Relaxed structures from a DFT study of SiH4 adsorbed on Ir(211) precovered with 12.8 F per nm²

They can include metastable forms and reference structures, such as a clean host or a free molecule. Learned potentials proposed many of the starting structures, and made any amorphous part.

A slab (F14H4Ir72Si), relaxed in rev-vdW-DF2 with the first 36 atoms held:
91
Lattice="10.5678 0 0 -2.1136 10.3543 0 0 0 27.5" pbc="T T F"
Ir 9.511 0.863 6
Ir 7.397 2.589 6
Ir 5.284 4.314 6
Ir 3.17 6.04 6
Ir 1.057 7.766 6
Ir -1.057 9.492 6
Ir 3.523 0 6.788
Ir 1.409 1.726 6.788
Ir -0.705 3.451 6.788
Ir 7.75 5.177 6.788
Ir 5.636 6.903 6.788
Ir 3.523 8.629 6.788
Ir 5.988 0.863 7.575
Ir 3.875 2.589 7.575
Ir 1.761 4.314 7.575
Ir -0.352 6.04 7.575
Ir 8.102 7.766 7.575
Ir 5.988 9.492 7.575
Ir 0 0 8.363
Ir 8.454 1.726 8.363
Ir 6.341 3.451 8.363
Ir 4.227 5.177 8.363
Ir 2.114 6.903 8.363
Ir 0 8.629 8.363
Ir 2.466 0.863 9.151
Ir 0.352 2.589 9.151
Ir 8.806 4.314 9.151
Ir 6.693 6.04 9.151
Ir 4.579 7.766 9.151
Ir 2.466 9.492 9.151
Ir 7.045 0 9.938
Ir 4.932 1.726 9.938
Ir 2.818 3.451 9.938
Ir 0.705 5.177 9.938
Ir -1.409 6.903 9.938
Ir 7.045 8.629 9.938
Ir 9.509 0.845 10.706
Ir 7.377 2.583 10.702
Ir 5.264 4.292 10.731
Ir 3.152 6.026 10.722
Ir 1.045 7.749 10.721
Ir -1.068 9.469 10.726
Ir 1.403 1.698 11.483
Ir 9.837 3.422 11.475
Ir 7.729 5.167 11.477
Ir 5.62 6.894 11.497
Ir 3.509 8.61 11.506
Ir 1.396 10.344 11.502
Ir 5.99 0.861 12.313
Ir 1.76 4.285 12.28
Ir -0.36 6.013 12.323
Ir 8.088 7.771 12.278
Ir 5.986 9.504 12.339
Ir 3.874 2.602 12.355
Ir 0.025 0.038 13.037
Ir 8.429 1.703 13.021
Ir 6.378 3.481 13.033
Ir 4.264 5.238 13.049
Ir 2.14 6.937 13.053
Ir 0.044 8.667 13.063
Ir 2.47 0.899 13.802
Ir 6.737 6.058 13.794
Ir 4.612 7.787 13.79
Ir 2.476 9.516 13.785
Ir 0.326 2.571 13.895
Ir 8.782 4.309 13.923
Ir 7.033 0.037 14.589
Ir 4.895 1.625 14.608
Ir 2.69 3.387 14.623
Ir 0.61 5.103 14.587
Ir 9.121 6.797 14.583
Ir 7.012 8.53 14.603
F 3.991 4.911 15.099
F 1.845 6.632 15.129
F -0.194 8.307 15.146
F 6.143 3.192 15.153
F 8.249 10.1 15.154
H 0.34 1.895 15.392
H 8.05 4.213 15.377
F 4.269 7.417 15.64
F 2.19 9.115 15.641
F 2.138 0.461 15.659
F 6.367 5.639 15.655
Si 9.348 2.854 15.756
H 8.438 1.73 16.102
F 6.006 0.792 16.233
F 3.791 2.45 16.178
F 8.051 7.558 16.206
F 5.943 9.502 16.168
F 1.576 4.214 16.256
H -0.716 3.517 16.985

A slab (F14H4Ir72Si), relaxed in rev-vdW-DF2 with the first 36 atoms held:
91
Lattice="10.5678 0 0 -2.1136 10.3543 0 0 0 27.5" pbc="T T F"
Ir 9.511 0.863 6
Ir 7.397 2.589 6
Ir 5.284 4.314 6
Ir 3.17 6.04 6
Ir 1.057 7.766 6
Ir -1.057 9.492 6
Ir 3.523 0 6.788
Ir 1.409 1.726 6.788
Ir -0.705 3.451 6.788
Ir 7.75 5.177 6.788
Ir 5.636 6.903 6.788
Ir 3.523 8.629 6.788
Ir 5.988 0.863 7.575
Ir 3.875 2.589 7.575
Ir 1.761 4.314 7.575
Ir -0.352 6.04 7.575
Ir 8.102 7.766 7.575
Ir 5.988 9.492 7.575
Ir 0 0 8.363
Ir 8.454 1.726 8.363
Ir 6.341 3.451 8.363
Ir 4.227 5.177 8.363
Ir 2.114 6.903 8.363
Ir 0 8.629 8.363
Ir 2.466 0.863 9.151
Ir 0.352 2.589 9.151
Ir 8.806 4.314 9.151
Ir 6.693 6.04 9.151
Ir 4.579 7.766 9.151
Ir 2.466 9.492 9.151
Ir 7.045 0 9.938
Ir 4.932 1.726 9.938
Ir 2.818 3.451 9.938
Ir 0.705 5.177 9.938
Ir -1.409 6.903 9.938
Ir 7.045 8.629 9.938
Ir 9.511 0.841 10.702
Ir 7.374 2.577 10.702
Ir 5.26 4.291 10.738
Ir 3.156 6.016 10.724
Ir 1.044 7.746 10.718
Ir -1.081 9.465 10.733
Ir 3.502 0.005 11.463
Ir 1.403 1.706 11.483
Ir 9.838 3.421 11.471
Ir 7.73 5.172 11.481
Ir 5.639 6.891 11.503
Ir 3.524 8.603 11.466
Ir 6.005 0.885 12.308
Ir 1.746 4.303 12.328
Ir -0.356 6.025 12.328
Ir 5.987 9.498 12.32
Ir 3.874 2.605 12.369
Ir 8.119 7.759 12.36
Ir 0.028 0.036 13.039
Ir 8.44 1.701 13.014
Ir 6.38 3.49 13.045
Ir 2.146 6.956 13.041
Ir 4.267 5.242 13.059
Ir 0.062 8.684 13.054
Ir 2.476 9.51 13.726
Ir 2.484 0.885 13.8
Ir 6.731 6.059 13.807
Ir 4.585 7.796 13.781
Ir 0.324 2.552 13.899
Ir 8.78 4.286 13.896
Ir 4.888 1.564 14.613
Ir 2.683 3.381 14.637
Ir 0.635 5.088 14.59
Ir 9.131 6.768 14.639
Ir 6.942 8.577 14.608
Ir 4.904 10.346 14.563
F 6.158 3.132 15.149
F 3.993 4.914 15.102
F 1.867 6.668 15.112
F -0.157 8.34 15.118
F 8.239 10.111 15.15
H 0.362 1.86 15.382
H 8.1 4.171 15.382
F 4.189 7.482 15.648
F 2.174 0.43 15.67
Si 9.328 2.798 15.737
F 6.366 5.632 15.662
H 8.401 1.673 16.029
F 5.902 0.671 16.241
F 3.802 2.446 16.162
F 7.993 7.673 16.171
F 5.926 9.497 16.209
F 1.664 4.141 16.288
F -0.517 5.9 16.291
H 9.838 3.414 16.987

A slab (F14H4Ir72Si), relaxed in rev-vdW-DF2 with the first 36 atoms held:
91
Lattice="10.5678 0 0 -2.1136 10.3543 0 0 0 27.5" pbc="T T F"
Ir 9.511 0.863 6
Ir 7.397 2.589 6
Ir 5.284 4.314 6
Ir 3.17 6.04 6
Ir 1.057 7.766 6
Ir -1.057 9.492 6
Ir 3.523 0 6.788
Ir 1.409 1.726 6.788
Ir -0.705 3.451 6.788
Ir 7.75 5.177 6.788
Ir 5.636 6.903 6.788
Ir 3.523 8.629 6.788
Ir 5.988 0.863 7.575
Ir 3.875 2.589 7.575
Ir 1.761 4.314 7.575
Ir -0.352 6.04 7.575
Ir 8.102 7.766 7.575
Ir 5.988 9.492 7.575
Ir 0 0 8.363
Ir 8.454 1.726 8.363
Ir 6.341 3.451 8.363
Ir 4.227 5.177 8.363
Ir 2.114 6.903 8.363
Ir 0 8.629 8.363
Ir 2.466 0.863 9.151
Ir 0.352 2.589 9.151
Ir 8.806 4.314 9.151
Ir 6.693 6.04 9.151
Ir 4.579 7.766 9.151
Ir 2.466 9.492 9.151
Ir 7.045 0 9.938
Ir 4.932 1.726 9.938
Ir 2.818 3.451 9.938
Ir 0.705 5.177 9.938
Ir -1.409 6.903 9.938
Ir 7.045 8.629 9.938
Ir 9.511 0.842 10.707
Ir 7.379 2.59 10.698
Ir 5.263 4.294 10.724
Ir 3.158 6.023 10.723
Ir 1.042 7.747 10.728
Ir -1.074 9.466 10.73
Ir 1.403 1.704 11.48
Ir 9.832 3.422 11.474
Ir 7.725 5.16 11.483
Ir 5.624 6.889 11.502
Ir 3.514 8.61 11.502
Ir 1.403 10.348 11.496
Ir 6.01 0.842 12.272
Ir 3.861 2.602 12.315
Ir 1.719 4.319 12.287
Ir 8.115 7.756 12.333
Ir 6.001 9.493 12.339
Ir -0.358 6.027 12.351
Ir 0.028 0.038 13.037
Ir 8.428 1.702 13.017
Ir 6.36 3.47 13.042
Ir 2.154 6.947 13.041
Ir 0.052 8.686 13.05
Ir 4.261 5.226 13.066
Ir 2.494 0.919 13.808
Ir 6.718 6.045 13.8
Ir 4.61 7.789 13.792
Ir 2.486 9.541 13.78
Ir 0.352 2.555 13.889
Ir 8.771 4.283 13.902
Ir 7.026 0.043 14.584
Ir 4.873 1.69 14.556
Ir 2.757 3.365 14.583
Ir 0.63 5.05 14.634
Ir 9.073 6.799 14.623
Ir 7.001 8.54 14.611
F 4.016 4.871 15.145
F 1.89 6.602 15.09
F -0.226 8.365 15.095
F 6.062 3.201 15.235
F 8.258 10.112 15.153
H 0.395 1.874 15.377
H 8.076 4.157 15.378
F 4.266 7.415 15.641
F 2.179 9.113 15.625
F 2.208 0.545 15.705
Si 9.357 2.806 15.728
F 6.37 5.642 15.665
H 8.435 1.675 16.03
F 5.876 0.815 16.188
F 7.97 7.657 16.237
F 5.923 9.521 16.177
F 1.758 4.021 16.267
F -0.467 5.908 16.254
H 9.858 3.424 16.981

A slab (F14H4Ir72Si), relaxed in rev-vdW-DF2 with the first 36 atoms held:
91
Lattice="10.5678 0 0 -2.1136 10.3543 0 0 0 27.5" pbc="T T F"
Ir 9.511 0.863 6
Ir 7.397 2.589 6
Ir 5.284 4.314 6
Ir 3.17 6.04 6
Ir 1.057 7.766 6
Ir -1.057 9.492 6
Ir 3.523 0 6.788
Ir 1.409 1.726 6.788
Ir -0.705 3.451 6.788
Ir 7.75 5.177 6.788
Ir 5.636 6.903 6.788
Ir 3.523 8.629 6.788
Ir 5.988 0.863 7.575
Ir 3.875 2.589 7.575
Ir 1.761 4.314 7.575
Ir -0.352 6.04 7.575
Ir 8.102 7.766 7.575
Ir 5.988 9.492 7.575
Ir 0 0 8.363
Ir 8.454 1.726 8.363
Ir 6.341 3.451 8.363
Ir 4.227 5.177 8.363
Ir 2.114 6.903 8.363
Ir 0 8.629 8.363
Ir 2.466 0.863 9.151
Ir 0.352 2.589 9.151
Ir 8.806 4.314 9.151
Ir 6.693 6.04 9.151
Ir 4.579 7.766 9.151
Ir 2.466 9.492 9.151
Ir 7.045 0 9.938
Ir 4.932 1.726 9.938
Ir 2.818 3.451 9.938
Ir 0.705 5.177 9.938
Ir -1.409 6.903 9.938
Ir 7.045 8.629 9.938
Ir 9.489 0.858 10.708
Ir 7.378 2.565 10.741
Ir 5.283 4.291 10.708
Ir 3.166 6.025 10.687
Ir 1.05 7.757 10.676
Ir -1.071 9.485 10.687
Ir 1.394 1.701 11.511
Ir 9.864 3.438 11.508
Ir 7.736 5.175 11.509
Ir 5.615 6.883 11.511
Ir 3.505 8.61 11.504
Ir 1.394 10.333 11.504
Ir 3.869 2.56 12.314
Ir -0.341 6.054 12.281
Ir 5.962 9.48 12.314
Ir 5.985 0.859 12.38
Ir 1.778 4.308 12.354
Ir 8.092 7.78 12.354
Ir 4.226 5.157 13.033
Ir 2.116 6.886 13.009
Ir -0.017 8.627 13.009
Ir 8.435 10.349 13.033
Ir 8.513 1.783 13.066
Ir 6.385 3.52 13.066
Ir 2.441 0.82 13.798
Ir 0.385 2.588 13.806
Ir 8.858 4.377 13.779
Ir 6.686 6.072 13.806
Ir 4.542 7.733 13.798
Ir 2.425 9.441 13.802
Ir 4.791 1.61 14.634
Ir 2.92 3.448 14.588
Ir 0.728 5.316 14.583
Ir -1.278 6.954 14.583
Ir 7.022 8.727 14.588
Ir 4.846 10.193 14.634
F 8.218 1.453 15.107
F 6.121 3.165 15.108
F 1.999 0.336 15.609
F 8.575 4.031 15.646
F 4.156 7.202 15.609
F 1.963 8.876 15.591
F 0.145 2.304 15.691
F 6.455 5.78 15.691
F 2.255 4.911 15.911
F 8.588 8.369 15.911
F 5.816 0.651 16.182
F -0.308 6.094 16.228
F 3.665 2.545 16.252
F 5.987 9.276 16.252
H 8.355 1.617 17.831
H 6.525 3.229 17.84
Si 7.789 2.816 18.514
H 8.775 3.932 18.465
H 7.497 2.475 19.935

A slab (F14H4Ir72Si), relaxed in rev-vdW-DF2 with the first 36 atoms held:
91
Lattice="10.5678 0 0 -2.1136 10.3543 0 0 0 27.5" pbc="T T F"
Ir 9.511 0.863 6
Ir 7.397 2.589 6
Ir 5.284 4.314 6
Ir 3.17 6.04 6
Ir 1.057 7.766 6
Ir -1.057 9.492 6
Ir 3.523 0 6.788
Ir 1.409 1.726 6.788
Ir -0.705 3.451 6.788
Ir 7.75 5.177 6.788
Ir 5.636 6.903 6.788
Ir 3.523 8.629 6.788
Ir 5.988 0.863 7.575
Ir 3.875 2.589 7.575
Ir 1.761 4.314 7.575
Ir -0.352 6.04 7.575
Ir 8.102 7.766 7.575
Ir 5.988 9.492 7.575
Ir 0 0 8.363
Ir 8.454 1.726 8.363
Ir 6.341 3.451 8.363
Ir 4.227 5.177 8.363
Ir 2.114 6.903 8.363
Ir 0 8.629 8.363
Ir 2.466 0.863 9.151
Ir 0.352 2.589 9.151
Ir 8.806 4.314 9.151
Ir 6.693 6.04 9.151
Ir 4.579 7.766 9.151
Ir 2.466 9.492 9.151
Ir 7.045 0 9.938
Ir 4.932 1.726 9.938
Ir 2.818 3.451 9.938
Ir 0.705 5.177 9.938
Ir -1.409 6.903 9.938
Ir 7.045 8.629 9.938
Ir 9.491 0.86 10.702
Ir 7.381 2.578 10.701
Ir 5.263 4.293 10.729
Ir 3.155 6.022 10.725
Ir 1.046 7.743 10.723
Ir -1.058 9.469 10.706
Ir 1.388 1.693 11.482
Ir 9.848 3.429 11.459
Ir 7.729 5.164 11.471
Ir 5.624 6.897 11.504
Ir 3.521 8.62 11.499
Ir 1.397 10.34 11.501
Ir 5.968 0.874 12.305
Ir 3.861 2.595 12.349
Ir -0.322 6.034 12.339
Ir 8.108 7.768 12.305
Ir 5.991 9.493 12.33
Ir 1.748 4.299 12.353
Ir 6.353 3.51 13.035
Ir 2.171 6.954 13.048
Ir 8.449 10.322 13.019
Ir 8.455 1.729 13.105
Ir 4.266 5.226 13.052
Ir 0.039 8.676 13.05
Ir 2.454 0.865 13.811
Ir 6.724 6.084 13.789
Ir 4.611 7.784 13.797
Ir 2.478 9.513 13.785
Ir 0.401 2.505 13.889
Ir 8.762 4.378 13.85
Ir 4.857 1.62 14.624
Ir 2.738 3.344 14.631
Ir 0.614 5.045 14.65
Ir 9.098 6.847 14.602
Ir 7.117 8.663 14.586
Ir 4.874 10.329 14.567
H 7.796 1.537 14.762
F 4.016 4.9 15.108
F 1.891 6.587 15.095
F -0.183 8.349 15.124
F 6.185 3.143 15.175
Si 9.156 2.615 15.318
H 0.448 1.858 15.383
H 8.197 4.314 15.381
F 2.15 9.069 15.624
F 2.006 0.425 15.662
F 6.396 5.686 15.659
F 4.366 7.458 15.678
F 6.534 10.025 16.025
F 5.92 0.656 16.238
F 3.781 2.425 16.23
F 7.975 7.806 16.228
F 1.624 4.124 16.282
F -0.523 5.883 16.255
H 8.906 2.34 16.747

A slab (F14Ir72), relaxed in rev-vdW-DF2 with the first 36 atoms held:
86
Lattice="10.5678 0 0 -2.1136 10.3543 0 0 0 27.5" pbc="T T F"
Ir 9.511 0.863 6
Ir 7.397 2.589 6
Ir 5.284 4.314 6
Ir 3.17 6.04 6
Ir 1.057 7.766 6
Ir -1.057 9.492 6
Ir 3.523 0 6.788
Ir 1.409 1.726 6.788
Ir -0.705 3.451 6.788
Ir 7.75 5.177 6.788
Ir 5.636 6.903 6.788
Ir 3.523 8.629 6.788
Ir 5.988 0.863 7.575
Ir 3.875 2.589 7.575
Ir 1.761 4.314 7.575
Ir -0.352 6.04 7.575
Ir 8.102 7.766 7.575
Ir 5.988 9.492 7.575
Ir 0 0 8.363
Ir 8.454 1.726 8.363
Ir 6.341 3.451 8.363
Ir 4.227 5.177 8.363
Ir 2.114 6.903 8.363
Ir 0 8.629 8.363
Ir 2.466 0.863 9.151
Ir 0.352 2.589 9.151
Ir 8.806 4.314 9.151
Ir 6.693 6.04 9.151
Ir 4.579 7.766 9.151
Ir 2.466 9.492 9.151
Ir 7.045 0 9.938
Ir 4.932 1.726 9.938
Ir 2.818 3.451 9.938
Ir 0.705 5.177 9.938
Ir -1.409 6.903 9.938
Ir 7.045 8.629 9.938
Ir 9.508 0.833 10.707
Ir 7.372 2.585 10.701
Ir 5.262 4.292 10.73
Ir 3.155 6.016 10.729
Ir 1.036 7.741 10.734
Ir -1.074 9.463 10.736
Ir 9.837 3.425 11.439
Ir 1.412 1.697 11.476
Ir 7.721 5.168 11.483
Ir 5.62 6.891 11.505
Ir 3.516 8.61 11.505
Ir 1.407 10.341 11.497
Ir 6.011 0.842 12.275
Ir 3.861 2.597 12.319
Ir 1.738 4.339 12.285
Ir 8.115 7.753 12.339
Ir 5.998 9.495 12.339
Ir -0.339 6.048 12.354
Ir 0.025 0.05 13.052
Ir 8.444 1.722 13.065
Ir 6.376 3.475 13.06
Ir 4.264 5.221 13.072
Ir 2.159 6.952 13.055
Ir 0.046 8.687 13.056
Ir 0.322 2.59 13.733
Ir 8.819 4.259 13.745
Ir 2.488 0.903 13.806
Ir 6.707 6.042 13.801
Ir 4.611 7.79 13.8
Ir 2.486 9.539 13.79
Ir 7.035 0.055 14.583
Ir 4.872 1.694 14.555
Ir 2.708 3.335 14.562
Ir 0.569 4.974 14.635
Ir 9.057 6.739 14.612
Ir 7.017 8.555 14.608
F 3.979 4.842 15.144
F 1.86 6.563 15.078
F -0.227 8.32 15.088
F 8.241 10.191 15.135
F 6.135 3.2 15.182
F 4.271 7.415 15.649
F 2.18 9.112 15.635
F 2.182 0.548 15.689
F 6.375 5.622 15.652
F 5.895 0.831 16.178
F 1.634 3.968 16.23
F -0.534 5.794 16.238
F 7.983 7.652 16.211
F 5.94 9.562 16.163
